Simulation summary

Formula, System, Theory, Remark, Result
bare Ru(0001), "reaction MoCl5 → MoCl4* + Cl* at a full inhibitor layer of trimethoxy(propyl)silane (bound by Si(nPr)(OMe)3 → SiC6H15O3* + ½ H2; 1.9 per nm²), 1.57 nm² cell, gas at 10 Pa", transition-state theory on rev-vdW-DF2//r2SCAN+rVV10, "not checked against measurements; an unconfirmed saddle; its electronic state is in doubt; the inhibitors move aside, over an unknown barrier; the product can fall back, so it assumes a further step that takes 1 s; with estimated vibrations", "log10 of the net turnover frequency in s⁻¹ at 250 °C, neglecting competing reactions 0.0; log10 of the net turnover frequency in s⁻¹ at 400 °C, neglecting competing reactions 0.1; log10 of the net turnover frequency in s⁻¹ at 550 °C, neglecting competing reactions 0.2"
bare TiN(100) surface, "reaction RuO4 → RuO3* + O* at a full inhibitor layer of HCOOH (bound by HCOOH → CHO2* + ½ H2; 5.6 per nm²), in-plane cell area 1.78 nm², pressure of the gas 10 Pa", transition-state theory on optB88-vdW//r2SCAN+rVV10, "not checked against measurements; a product has no bond to the surface, and might desorb; its electronic state is in doubt; the adsorbed precursor is ionized, so this holds only at about one per cell; the product can fall back, so it assumes a further step that takes 1 s; with estimated vibrations", "log10 of the net turnover frequency in s⁻¹ at 150 °C, neglecting competing reactions -11.5; log10 of the net turnover frequency in s⁻¹ at 250 °C, neglecting competing reactions -11.8; log10 of the net turnover frequency in s⁻¹ at 350 °C, neglecting competing reactions -11.9"
"methyl-terminated amorphous SiO2 with residual OH (2.8 Si-CH3 and 1.4 OH per nm²), a model of SiOCH", "reaction O-H* + Hf(NMe2)4 → O-Hf(NMe2)3* + HNMe2 (Hf(NMe2)4 = tetrakis(dimethylamido)hafnium) at a full inhibitor layer of (dimethylamino)trimethylsilane (bound by SiMe3(NMe2) + H* → SiC3H9* + C2H7N; 0.7 per nm²), in-plane cell area 1.45 nm², pressure of the gas 10 Pa", transition-state theory on HSE06-D3(BJ)//r2SCAN+rVV10, "not checked against measurements; from a constrained structure, not a true saddle; one patch of a glass that a learned potential made; the slab may have a lower form; the top may be a constrained point on the way into the layer; with estimated vibrations", "log10 of the net turnover frequency in s⁻¹ at 150 °C, neglecting competing reactions -2.4; log10 of the net turnover frequency in s⁻¹ at 250 °C, neglecting competing reactions -3.0; log10 of the net turnover frequency in s⁻¹ at 350 °C, neglecting competing reactions -3.3"
a-Si3N4 with 4.3 NH2/nm² and 4.3 NH/nm², "reaction N-[C3H7Cl2Si]* + MoCl5 → N-MoCl4* + [C3H7Cl2Si]Cl at a full inhibitor layer of trichloro(propyl)silane (bound by Si(nPr)Cl3 + H* → SiC3H7Cl2* + HCl; 2.6 per nm²), in-plane cell area 1.16 nm², pressure of the gas 10 Pa", transition-state theory on r2SCAN+rVV10, "not checked against measurements; from a constrained structure, not a true saddle; its edge-sharing tetrahedra may be unusually reactive; one patch of a glass that a learned potential made; the final products' energy is unknown; the slab has a lower form; with estimated vibrations", "log10 of the net turnover frequency in s⁻¹ at 250 °C, neglecting competing reactions -31.6; log10 of the net turnover frequency in s⁻¹ at 400 °C, neglecting competing reactions -25.0; log10 of the net turnover frequency in s⁻¹ at 550 °C, neglecting competing reactions -20.8"
a-Al2O3 with an OH site density of 7.2 sites/nm², "reaction O-[C4H12NSi]* + MoOCl4 → O-MoCl4(O[C4H12NSi])* at a full inhibitor layer of bis(dimethylamino)dimethylsilane (bound by SiMe2(NMe2)2 + H* → SiC4H12N* + C2H7N; 1.8 per nm²), in-plane cell area 1.11 nm², pressure of the gas 10 Pa", transition-state theory on optB88-vdW//r2SCAN+rVV10, "not checked against measurements; from a constrained structure, not a true saddle; one patch of a glass that a learned potential made; the product can fall back, so it assumes a further step that takes 1 s; the slab has a lower form; with estimated vibrations", "log10 of the net turnover frequency in s⁻¹ at 250 °C, neglecting competing reactions -6.3; log10 of the net turnover frequency in s⁻¹ at 400 °C, neglecting competing reactions -6.6; log10 of the net turnover frequency in s⁻¹ at 550 °C, neglecting competing reactions -7.8"
bare tungsten(110), "reaction HfCp(NMe2)3 → C11H22HfN3* + H* (by C-H scission; HfCp(NMe2)3 = (cyclopentadienyl)tris(dimethylamido)hafnium) at a full inhibitor layer of 3-hexyne (bound by hexyne → C6H9* + ½ H2; 3.4 per nm²), less one molecule per cell,, in-plane cell area 1.48 nm², pressure of the gas 10 Pa", transition-state theory on r2SCAN+rVV10, not checked against measurements; assumes that the H is carried off; with estimated vibrations, "log10 of the net turnover frequency in s⁻¹ at 150 °C, neglecting competing reactions -2.6; log10 of the net turnover frequency in s⁻¹ at 250 °C, neglecting competing reactions -3.4; log10 of the net turnover frequency in s⁻¹ at 350 °C, neglecting competing reactions -4.0"
bare copper(111), "reaction SiMe3(OMe) → C4H11OSi* + H* (by C-H scission; SiMe3(OMe) = methoxytrimethylsilane), in-plane cell area 0.88 nm², pressure of the gas 10 Pa", transition-state theory on r2SCAN+rVV10, this method missed its lab check on sticking probabilities; assumes that the H is carried off, "log10 of the net turnover frequency in s⁻¹ at 150 °C, neglecting competing reactions -6.0; log10 of the net turnover frequency in s⁻¹ at 250 °C, neglecting competing reactions -5.0; log10 of the net turnover frequency in s⁻¹ at 350 °C, neglecting competing reactions -4.3; log10 of the net turnover frequency in s⁻¹ at 450 °C, neglecting competing reactions -3.8"
a-HfO2 with an OH site density of 6.7 sites/nm², "reaction TiCl4 → TiCl3* + Cl*, in-plane cell area 1.19 nm², pressure of the gas 10 Pa", transition-state theory on r2SCAN+rVV10, "this method missed its lab check on sticking probabilities; a lower path may exist; a proton moves first, over the path's highest saddle; includes a surface proton's move; one patch of a glass that a learned potential made; other bonds change too; the adsorbed molecule has a nearly broken bond; the product can fall back, so it assumes a further step that takes 1 s", "log10 of the net turnover frequency in s⁻¹ at 150 °C, neglecting competing reactions -4.8; log10 of the net turnover frequency in s⁻¹ at 250 °C, neglecting competing reactions -3.9; log10 of the net turnover frequency in s⁻¹ at 350 °C, neglecting competing reactions -3.3; log10 of the net turnover frequency in s⁻¹ at 450 °C, neglecting competing reactions -2.9"
a-Ta2O5 with an OH site density of 4.7 sites/nm², "reaction O-H* + MoCl5 → O-MoCl4* + HCl at a full inhibitor layer of butanethiol (bound by BuSH + OH* → C4H9S* + H2O; 3.1 per nm²), less one molecule per cell,, in-plane cell area 1.27 nm², pressure of the gas 10 Pa", transition-state theory on r2SCAN+rVV10, "not checked against measurements; from a constrained structure, not a true saddle; one patch of a glass that a learned potential made; the products lie above the transition state; the slab has a lower form; with estimated vibrations", "log10 of the net turnover frequency in s⁻¹ at 250 °C, neglecting competing reactions 4.1; log10 of the net turnover frequency in s⁻¹ at 400 °C, neglecting competing reactions 4.1; log10 of the net turnover frequency in s⁻¹ at 550 °C, neglecting competing reactions 4.0"
Si0.5Ge0.5(100)-(2×1) with the dangling bond of each dimer atom saturated by one H, "reaction Ge-H* + PCl3 → Ge-Cl* + PHCl2, in-plane cell area 1.22 nm², pressure of the gas 10 Pa", transition-state theory on r2SCAN+rVV10, this method missed its lab check on sticking probabilities; a lower path may exist; one random arrangement of the alloy, "log10 of the net turnover frequency in s⁻¹ at 150 °C, neglecting competing reactions -10.8; log10 of the net turnover frequency in s⁻¹ at 250 °C, neglecting competing reactions -8.7; log10 of the net turnover frequency in s⁻¹ at 350 °C, neglecting competing reactions -7.3; log10 of the net turnover frequency in s⁻¹ at 450 °C, neglecting competing reactions -6.2"
native-oxide model for ruthenium consisting of a disordered RuO2 layer on Ru(0001) with 3.8 OH per square nanometre, "reaction Ru(tmm)(CO)3 → Ru(tmm)(CO)2* + CO (Ru(tmm)(CO)3 = tricarbonyl(trimethylenemethane)ruthenium) at a full inhibitor layer of butanethiol (bound by BuSH + OH* → C4H9S* + H2O; 3.8 per nm²), in-plane cell area 1.57 nm², pressure of the gas 10 Pa", transition-state theory on r2SCAN+rVV10, "not checked against measurements; a higher saddle may lie on the way; from a constrained structure, not a true saddle; one patch of a glass that a learned potential made; other bonds change too; the true top may be higher; with estimated vibrations", "log10 of the net turnover frequency in s⁻¹ at 150 °C, neglecting competing reactions -34.1; log10 of the net turnover frequency in s⁻¹ at 250 °C, neglecting competing reactions -27.8; log10 of the net turnover frequency in s⁻¹ at 350 °C, neglecting competing reactions -23.5"